Relaxed structures from a DFT study of Cu on In's site at the In core of the 30° Shockley partial in InP (F-43m)

They can include metastable forms and reference structures, such as a clean host or a free molecule. Learned potentials proposed many of the starting structures, and made any amorphous part.

The defect in the dipole's cell (CuIn287P288, charge +2), relaxed in r2SCAN:
576
Lattice="22.3452 -20.4671 0.9988 21.172 20.4671 -0.9253 0 0 16.707" pbc="T T T"
P 13.005 9.781 -0.395
In 15.429 10.636 -0.28
In 29.913 10.637 -0.339
P 15.453 13.206 -0.277
P 17.896 6.388 -0.217
P 25.147 6.373 -0.173
In 20.314 7.228 -0.178
In 27.545 7.234 -0.234
P 20.283 9.784 -0.207
P 27.514 9.783 -0.248
In 22.696 10.629 -0.199
P 22.696 13.185 -0.173
In 17.88 14.047 -0.193
In 25.103 14.035 -0.204
P 22.815 2.966 -0.079
In 17.972 3.836 -0.138
In 25.212 3.82 -0.099
P 17.944 16.612 -0.12
P 25.125 16.59 -0.129
In 20.373 17.473 -0.085
In 15.866 0.441 0.047
P 13.526 -0.48 0.144
P 27.805 -0.451 0.089
P 20.56 -0.428 0.063
In 22.967 0.415 0.062
P 18.304 -3.826 0.212
P 25.582 -3.844 0.227
In 20.712 -2.981 0.185
In 13.551 -3.034 0.293
In 28 -3.004 0.269
P 30.524 -7.245 0.41
P 32.962 -3.771 0.4
In 11.177 -6.563 0.478
In 32.94 -6.358 0.504
P 11.227 -4.05 0.49
P 8.74 -7.29 0.617
In 6.344 -3.011 0.73
In 35.406 -3.01 0.781
P 6.383 -0.448 0.863
In 4.049 0.464 0.975
P 35.693 -0.44 1.081
P 42.884 -0.43 1.057
In 40.478 0.432 1.082
P 4.403 2.997 1.231
In 6.857 3.825 1.3
In 35.972 3.923 1.427
P 6.918 6.381 1.421
In 33.515 0.669 1.505
P 35.975 6.458 1.524
P 9.971 -0.638 1.629
In 9.358 7.191 1.624
P 11.894 2.917 1.722
P 33.551 3.152 1.672
In 31.148 7.285 1.717
P 31.137 9.827 1.738
In 11.793 10.649 1.677
P 14.245 6.378 1.774
P 16.65 9.79 1.819
In 26.309 10.63 1.848
In 14.305 3.821 1.855
In 28.803 3.852 1.901
P 21.527 6.377 1.92
P 28.762 6.401 1.854
In 16.668 7.229 1.859
In 23.936 7.225 1.913
P 23.904 9.78 1.889
In 19.071 10.633 1.878
P 19.085 13.195 1.897
P 26.303 13.184 1.872
In 21.502 14.045 1.921
P 19.19 2.976 1.973
P 26.426 2.968 1.999
In 21.6 3.823 1.998
P 21.556 16.605 1.998
In 23.971 17.468 1.982
In 12.243 0.406 2.146
P 19.512 -17.482 2.248
In 21.93 -16.619 2.219
P 16.961 -0.425 2.197
P 24.197 -0.442 2.162
P 31.384 -0.437 2.164
In 19.364 0.428 2.157
In 26.59 0.419 2.154
P 22.001 -14.062 2.319
In 24.421 -13.213 2.333
In 22 -6.39 2.347
P 21.937 -3.835 2.279
In 17.109 -2.977 2.305
In 24.348 -2.996 2.297
In 17.214 -13.176 2.369
P 24.445 -10.653 2.372
P 17.205 -10.628 2.413
In 19.616 -9.785 2.368
In 26.867 -9.812 2.424
P 19.588 -7.232 2.358
P 26.861 -7.249 2.4
In 14.756 -6.398 2.443
P 14.714 -3.843 2.408
P 29.252 -3.838 2.39
In 31.68 -2.995 2.445
In 29.283 -6.407 2.478
In 9.961 -3.103 2.472
P 31.724 -10.699 2.573
In 12.375 -9.806 2.558
P 12.359 -7.261 2.604
P 34.158 -7.238 2.617
In 7.534 -6.44 2.713
In 36.591 -6.417 2.81
P 7.557 -3.889 2.769
In 7.814 0.425 2.796
P 36.642 -3.843 2.877
In 39.087 -3.01 2.975
P 2.944 -0.439 3.076
In 0.553 0.435 3.111
P 39.28 -0.446 3.176
In 36.927 0.485 3.192
P 8.132 2.923 3.373
P 37.097 3.02 3.514
In 34.784 7.277 3.636
In 10.592 3.716 3.749
P 10.583 6.3 3.735
In 32.33 3.942 3.788
P 32.367 6.469 3.797
In 13 7.201 3.845
P 13.005 9.776 3.784
In 29.926 10.657 3.835
In 27.55 7.244 3.944
P 27.525 9.796 3.929
In 15.429 10.628 3.9
P 15.453 13.196 3.909
P 15.531 2.969 3.982
P 29.998 3.001 4.014
In 17.956 3.818 4.044
P 17.888 6.377 3.961
P 25.153 6.38 4.004
In 20.307 7.224 4
P 20.283 9.784 3.969
In 22.697 10.635 3.978
P 22.709 13.195 4.001
In 17.879 14.037 3.988
In 25.12 14.053 3.972
P 25.182 16.614 4.045
P 22.824 2.969 4.097
In 25.219 3.828 4.079
P 17.936 16.601 4.064
In 20.362 17.461 4.095
P 20.601 -0.435 4.236
In 15.67 0.425 4.247
In 22.995 0.42 4.24
In 30.155 0.468 4.228
P 23.12 -17.477 4.305
In 18.344 -16.602 4.35
In 25.546 -16.618 4.323
P 27.801 -0.455 4.27
P 25.623 -14.061 4.426
P 18.391 -14.048 4.449
In 20.806 -13.198 4.413
P 23.213 -7.239 4.443
In 18.382 -6.39 4.449
P 18.325 -3.837 4.387
P 25.578 -3.845 4.404
In 20.727 -2.987 4.363
P 13.228 -0.435 4.371
In 28.05 -13.221 4.5
P 28.085 -10.658 4.524
P 20.815 -10.641 4.455
In 16.005 -9.792 4.513
In 23.232 -9.797 4.456
P 15.978 -7.244 4.514
In 25.632 -6.405 4.476
In 13.478 -2.985 4.475
In 27.997 -3.012 4.454
P 13.603 -10.654 4.609
In 30.513 -9.821 4.641
P 30.523 -7.244 4.588
P 32.966 -3.775 4.593
In 11.114 -6.354 4.665
In 32.944 -6.372 4.684
P 11.059 -3.765 4.683
P 8.735 -7.26 4.794
In 6.429 -3.003 4.898
In 35.417 -3.018 4.967
P 6.718 -0.442 4.988
In 4.269 0.424 5.117
P 42.854 -0.444 5.247
P 35.7 -0.441 5.277
In 40.475 0.44 5.288
P 4.436 2.977 5.396
In 6.879 3.808 5.457
In 35.985 3.94 5.638
P 6.928 6.371 5.584
P 35.979 6.469 5.722
In 33.551 0.671 5.834
In 9.361 7.191 5.793
P 11.843 2.883 5.929
P 33.565 3.155 5.888
In 31.149 7.283 5.902
P 31.137 9.823 5.909
In 11.793 10.65 5.854
In 14.276 3.79 6.044
P 14.231 6.355 5.956
P 28.762 6.4 6.032
In 16.657 7.215 6.036
P 16.646 9.778 5.998
In 26.306 10.625 6.023
P 19.196 2.976 6.147
In 28.796 3.854 6.107
P 21.528 6.377 6.095
In 23.936 7.224 6.09
P 23.901 9.778 6.064
In 19.068 10.627 6.054
P 19.087 13.189 6.075
P 26.296 13.177 6.053
In 21.504 14.043 6.094
In 23.976 17.476 6.142
P 26.424 2.964 6.179
In 21.605 3.823 6.173
P 21.562 16.604 6.169
P 16.981 -0.434 6.296
P 24.197 -0.443 6.35
In 19.377 0.427 6.296
In 26.589 0.416 6.349
P 19.509 -17.476 6.431
In 21.928 -16.612 6.4
P 31.395 -0.438 6.368
P 21.998 -14.056 6.496
In 24.415 -13.202 6.511
P 24.443 -10.645 6.548
P 19.587 -7.23 6.543
In 22 -6.39 6.528
P 14.714 -3.854 6.534
P 21.938 -3.835 6.465
In 17.107 -2.986 6.462
In 24.35 -2.997 6.48
In 17.221 -13.171 6.554
P 17.206 -10.624 6.6
In 19.618 -9.784 6.55
In 26.866 -9.809 6.604
P 26.861 -7.246 6.578
In 14.761 -6.407 6.6
P 29.25 -3.839 6.573
In 31.677 -3.008 6.643
In 12.107 0.4 6.566
P 31.725 -10.698 6.748
In 12.377 -9.818 6.69
P 12.362 -7.274 6.691
In 29.285 -6.411 6.66
P 34.158 -7.237 6.8
In 7.527 -6.454 6.902
In 9.926 -3.101 6.912
In 36.592 -6.417 6.993
P 7.526 -3.908 6.989
P 36.641 -3.843 7.065
In 39.089 -3.013 7.16
P 2.976 -0.428 7.172
In 0.579 0.436 7.246
In 7.674 0.441 7.22
P 39.282 -0.449 7.371
In 36.931 0.482 7.422
P 8.088 2.959 7.574
P 9.929 -0.629 7.736
P 37.104 3.017 7.709
In 34.777 7.31 7.831
In 10.559 3.736 7.944
P 10.574 6.314 7.914
In 32.34 3.947 8.02
P 32.368 6.475 7.983
In 12.996 7.205 8.022
P 13.004 9.78 7.962
In 29.914 10.631 8.013
P 17.895 6.388 8.137
In 27.545 7.231 8.129
P 20.282 9.784 8.147
P 27.514 9.78 8.105
In 15.43 10.63 8.077
P 15.455 13.199 8.09
In 25.101 14.035 8.149
P 15.56 2.973 8.154
P 30.006 2.999 8.202
In 17.971 3.836 8.216
P 25.147 6.371 8.182
In 20.312 7.228 8.176
In 22.695 10.629 8.155
P 22.695 13.185 8.18
In 17.883 14.04 8.165
P 17.949 16.604 8.244
P 25.124 16.59 8.224
P 22.818 2.965 8.276
In 25.216 3.819 8.265
In 20.378 17.47 8.271
P 20.567 -0.427 8.42
In 15.864 0.44 8.401
In 22.976 0.414 8.426
P 23.129 -17.477 8.475
In 18.35 -16.602 8.541
In 25.557 -16.619 8.484
In 20.713 -2.98 8.54
P 13.525 -0.481 8.498
P 27.813 -0.454 8.453
In 30.168 0.468 8.454
P 25.627 -14.062 8.592
P 18.395 -14.049 8.632
In 20.808 -13.198 8.595
P 20.82 -10.642 8.634
In 23.235 -9.797 8.637
P 23.218 -7.24 8.621
In 18.37 -6.381 8.629
P 18.305 -3.826 8.566
P 25.583 -3.843 8.583
In 13.55 -3.035 8.646
In 28.001 -3.011 8.643
In 28.057 -13.233 8.668
P 28.087 -10.666 8.699
In 15.993 -9.78 8.695
P 15.961 -7.228 8.695
In 25.635 -6.403 8.656
P 13.579 -10.612 8.79
In 30.513 -9.824 8.819
P 30.522 -7.246 8.768
In 11.176 -6.565 8.831
P 11.227 -4.051 8.843
P 32.967 -3.775 8.779
In 32.943 -6.369 8.868
P 8.74 -7.294 8.968
In 6.343 -3.01 9.083
In 35.418 -3.006 9.159
P 6.383 -0.447 9.216
In 4.048 0.465 9.328
P 42.908 -0.435 9.417
P 35.695 -0.439 9.481
In 40.512 0.435 9.473
P 4.402 2.998 9.584
In 6.857 3.825 9.653
In 35.986 3.926 9.842
P 6.918 6.381 9.775
P 35.98 6.462 9.895
P 9.97 -0.638 9.981
In 9.357 7.191 9.978
In 11.791 10.652 10.033
P 11.893 2.917 10.075
P 33.567 3.161 10.105
P 14.245 6.378 10.128
In 31.149 7.283 10.094
P 31.137 9.825 10.091
In 33.574 0.671 10.175
In 14.304 3.82 10.208
P 28.765 6.394 10.211
In 16.667 7.227 10.214
P 16.65 9.788 10.176
P 23.903 9.78 10.242
In 19.071 10.632 10.233
In 26.309 10.63 10.201
P 26.303 13.184 10.224
P 19.19 2.976 10.326
In 28.812 3.845 10.309
P 21.527 6.377 10.273
In 23.935 7.225 10.268
P 19.086 13.192 10.255
In 21.503 14.043 10.276
In 23.971 17.467 10.337
P 26.433 2.963 10.358
In 21.6 3.823 10.352
P 21.558 16.602 10.355
P 16.961 -0.425 10.55
P 24.219 -0.438 10.521
In 12.242 0.406 10.499
In 19.363 0.428 10.51
In 26.622 0.415 10.547
P 19.518 -17.478 10.616
In 21.935 -16.617 10.577
P 21.94 -3.832 10.633
P 31.39 -0.436 10.575
P 22.004 -14.06 10.674
In 17.218 -13.172 10.735
In 24.423 -13.211 10.688
P 24.446 -10.651 10.726
In 19.618 -9.783 10.724
P 19.59 -7.229 10.712
In 22.002 -6.387 10.702
In 17.109 -2.977 10.659
In 24.352 -2.992 10.657
P 17.207 -10.624 10.769
In 26.867 -9.811 10.779
P 26.861 -7.247 10.755
In 14.756 -6.398 10.797
In 29.283 -6.405 10.84
P 14.714 -3.843 10.761
P 29.252 -3.836 10.756
In 9.96 -3.103 10.825
In 31.683 -3.001 10.839
P 31.724 -10.699 10.928
In 12.375 -9.807 10.914
P 12.358 -7.262 10.956
P 34.156 -7.236 10.981
In 7.533 -6.44 11.063
P 7.557 -3.889 11.121
In 7.814 0.424 11.149
In 36.587 -6.406 11.171
P 36.636 -3.84 11.252
In 39.081 -3.01 11.333
P 2.951 -0.44 11.432
P 39.29 -0.45 11.535
In 0.562 0.435 11.476
In 36.923 0.45 11.666
P 8.132 2.923 11.726
P 37.106 3.009 11.908
In 34.777 7.284 12.009
In 10.591 3.716 12.102
P 10.583 6.3 12.089
P 13.004 9.776 12.138
P 32.367 6.469 12.163
In 13 7.201 12.198
In 29.925 10.662 12.187
P 15.531 2.969 12.334
In 32.373 3.935 12.276
P 17.889 6.376 12.315
In 27.552 7.244 12.302
P 20.284 9.783 12.324
P 27.525 9.796 12.28
In 15.427 10.63 12.255
In 22.698 10.634 12.332
P 15.452 13.197 12.264
In 17.877 14.041 12.344
In 25.12 14.052 12.326
P 22.824 2.97 12.449
P 30.024 2.984 12.384
In 17.956 3.818 12.397
In 25.221 3.826 12.437
P 25.154 6.38 12.356
In 20.307 7.224 12.354
P 22.71 13.194 12.356
P 17.933 16.601 12.422
P 25.183 16.614 12.4
In 20.358 17.46 12.45
P 20.602 -0.434 12.588
P 27.869 -0.434 12.646
In 15.669 0.425 12.6
In 22.996 0.42 12.591
P 23.123 -17.477 12.662
In 18.334 -16.602 12.72
In 25.548 -16.617 12.678
P 18.326 -3.835 12.74
In 20.728 -2.986 12.716
P 13.227 -0.435 12.724
In 30.276 0.453 12.741
P 25.624 -14.061 12.78
P 18.397 -14.047 12.809
In 20.808 -13.195 12.769
P 20.819 -10.638 12.81
In 23.234 -9.794 12.811
P 23.217 -7.236 12.797
In 18.383 -6.388 12.804
In 25.636 -6.398 12.833
P 25.585 -3.838 12.759
In 13.478 -2.984 12.828
In 28.003 -2.99 12.825
In 28.05 -13.22 12.855
P 28.086 -10.657 12.878
In 16.006 -9.789 12.871
P 15.979 -7.241 12.868
P 30.525 -7.242 12.943
P 13.604 -10.646 12.964
In 30.513 -9.816 12.996
In 11.114 -6.352 13.018
In 32.939 -6.342 13.043
P 11.058 -3.763 13.036
P 32.974 -3.763 12.963
P 8.734 -7.256 13.145
In 6.429 -3.004 13.252
In 35.412 -2.883 13.314
P 6.72 -0.443 13.342
In 4.272 0.423 13.474
P 42.857 -0.446 13.605
P 35.435 -0.334 13.57
In 40.474 0.428 13.653
P 4.438 2.977 13.751
In 6.88 3.808 13.811
P 6.929 6.371 13.938
In 35.885 3.924 14.003
P 35.978 6.464 14.079
In 9.362 7.193 14.146
Cu 33.553 0.712 14.185
P 33.577 2.945 14.241
In 11.793 10.656 14.206
P 11.843 2.883 14.282
P 14.232 6.355 14.309
In 31.148 7.299 14.256
P 31.134 9.838 14.263
In 14.276 3.79 14.397
P 21.528 6.377 14.448
P 28.764 6.401 14.383
In 16.657 7.215 14.39
In 23.937 7.224 14.442
P 16.646 9.779 14.351
P 23.902 9.778 14.418
In 19.068 10.628 14.408
In 26.307 10.626 14.375
P 19.087 13.19 14.429
P 26.297 13.178 14.406
In 21.504 14.043 14.449
P 19.195 2.976 14.499
P 26.426 2.964 14.532
In 21.604 3.823 14.524
In 28.807 3.848 14.457
P 21.562 16.603 14.523
In 23.975 17.475 14.496
P 16.98 -0.433 14.648
In 19.375 0.427 14.646
P 24.195 -0.442 14.699
In 26.591 0.412 14.689
P 19.517 -17.484 14.788
In 21.927 -16.613 14.756
P 21.938 -3.834 14.818
In 17.108 -2.984 14.815
In 24.35 -2.995 14.831
P 31.66 -0.328 14.776
P 22.001 -14.057 14.851
In 17.212 -13.175 14.91
In 24.417 -13.201 14.865
P 24.446 -10.643 14.902
In 19.617 -9.783 14.904
P 19.588 -7.229 14.897
P 26.868 -7.241 14.931
In 22 -6.39 14.882
P 14.714 -3.851 14.887
P 29.272 -3.823 14.924
In 12.107 0.4 14.92
P 17.207 -10.625 14.954
In 12.376 -9.81 15.044
In 26.868 -9.804 14.957
P 12.362 -7.267 15.044
In 14.761 -6.404 14.954
In 29.29 -6.389 15.01
In 31.677 -2.874 14.978
P 31.726 -10.698 15.101
P 34.157 -7.234 15.148
In 7.528 -6.453 15.256
In 36.583 -6.392 15.335
P 7.527 -3.907 15.343
In 9.927 -3.101 15.266
P 36.631 -3.822 15.393
In 39.073 -2.991 15.508
P 2.976 -0.428 15.528
In 0.578 0.434 15.602
In 7.676 0.441 15.575
In 36.805 0.458 15.62
P 39.213 -0.428 15.703
P 8.088 2.959 15.928
P 37.094 2.99 16.034
P 9.93 -0.629 16.092
In 32.372 3.937 16.232
In 34.765 7.318 16.167
In 10.56 3.736 16.298
P 10.575 6.315 16.267
P 32.364 6.476 16.327
In 12.997 7.206 16.374
P 15.56 2.974 16.508
P 30.024 3 16.543
In 30.173 0.443 16.678
P 23.131 -17.479 16.829
In 25.558 -16.619 16.838
In 18.324 -16.614 16.88
P 25.628 -14.062 16.946
In 20.803 -13.202 16.946
P 18.393 -14.058 16.981
In 28.058 -13.232 17.021
P 20.819 -10.645 16.986
In 15.992 -9.778 17.045
In 23.233 -9.799 16.989
P 15.961 -7.226 17.048
P 23.217 -7.242 16.974
In 18.37 -6.381 16.981
In 25.634 -6.403 17.006
P 28.088 -10.665 17.051
P 13.578 -10.604 17.143
In 30.513 -9.821 17.17
